DFT results

gas-phase dissociative electron attachment e⁻ + InMe3(OH2) → InMe2(OH2) + CH3⁻
functional: ωB97M-V//ωB97X-D3(BJ)
remark: not checked against measurements
thermochemical threshold at 0 K: 2.78 eV

gas-phase dissociative ionization e⁻ + SiCpF → SiF + Cp⁺ + 2 e⁻
functional: ωB97M-V//ωB97X-D3(BJ)
remark: not checked against measurements
thermochemical threshold at 0 K: 11.67 eV

gas-phase dissociative ionization e⁻ + InMe2(tBu) → InMe2 + tBu⁺ + 2 e⁻
functional: r2SCAN-D4//ωB97X-D3(BJ)
remark: not checked against measurements
thermochemical threshold at 0 K: 8.63 eV

the gas-phase dissociative electron attachment e⁻ + RhI(CO)2 → Rh(CO)2⁻ + I
functional: r2SCAN-D4//ωB97X-D3(BJ)
remark: not checked against measurements
thermochemical threshold at 0 K: 0.53 eV

the gas-phase ion-pair formation e⁻ + ZrI → Zr⁺ + I⁻ + e⁻
functional: CCSD(T)//ωB97X-D3(BJ)
remark: not checked against measurements; a ground state's spin is unsure; an atom's spin-orbit lowering may be too small
thermochemical threshold at 0 K: 6.71 eV

electron-attachment-induced cleavage of vapor-phase AsF2 into neutral AsF and the atomic fluorine anion
functional: B2GP-PLYP-D3(BJ)//ωB97X-D3(BJ)
remark: not checked against measurements
thermochemical threshold at 0 K: 1.17 eV

the gas-phase dissociative ionization e⁻ + GeMeF3 → GeF3⁺ + CH3 + 2 e⁻
functional: ωB97M-V//ωB97X-D3(BJ)
remark: not checked against measurements
thermochemical threshold at 0 K: 13.77 eV

fragmentation of a free CaH molecule into atomic calcium and the H⁻ anion upon electron capture
functional: B2GP-PLYP-D3(BJ)//ωB97X-D3(BJ)
remark: not checked against measurements
thermochemical threshold at 0 K: 1.05 eV

gas-phase ion-pair formation e⁻ + Ta(NtBu)(NEtMe) → Ta(NtBu)⁻ + NEtMe⁺ (rearranged) + e⁻
functional: r2SCAN-D4//ωB97X-D3(BJ)
remark: not checked against measurements
thermochemical threshold at 0 K: 8.48 eV

gas-phase dissociative attachment (e + AsH2(CF3) → CF3⁻ + AsH2)
functional: PBE0-D3(BJ)//ωB97X-D3(BJ)
remark: not checked against measurements
thermochemical threshold at 0 K: 1.10 eV

gas-phase dissociative electron attachment e⁻ + AlMe2(tBu) → AlMe2⁻ + tBu
functional: CCSD(T)//ωB97X-D3(BJ)
remark: not checked against measurements
thermochemical threshold at 0 K: 2.03 eV

gas-phase dissociative electron attachment e⁻ + Sn(NMe2)3 → Sn(NMe2)2 + NMe2⁻
functional: PBE0-D3(BJ)//ωB97X-D3(BJ)
remark: not checked against measurements
thermochemical threshold at 0 K: 0.41 eV

electron-impact fragmentation of CHBr2 gas into the cation CBr2⁺ and the atomic anion H⁻
functional: B2GP-PLYP-D3(BJ)//ωB97X-D3(BJ)
remark: not checked against measurements
thermochemical threshold at 0 K: 11.88 eV

gas-phase dissociative electron attachment e⁻ + CH3CF=CH2 → CH3CFCH⁻ (as loosely held pieces) + H, parent molecule: 2-fluoropropene
functional: PBE0-D3(BJ)//ωB97X-D3(BJ)
remark: not checked against measurements
thermochemical threshold at 0 K: 2.98 eV

gas-phase dissociative electron attachment e⁻ + Ga(Me-amd) → Ga + Me-amd⁻, Me-amd: N,N'-dimethylacetamidinato
functional: PBE0-D3(BJ)//ωB97X-D3(BJ)
remark: not checked against measurements
thermochemical threshold at 0 K: 1.99 eV

gas-phase dissociative electron attachment e⁻ + PCl2(OiPr) → PCl(OiPr) + Cl⁻
functional: ωB97M-V//ωB97X-D3(BJ)
remark: not checked against measurements
thermochemical threshold at 0 K: 0.05 eV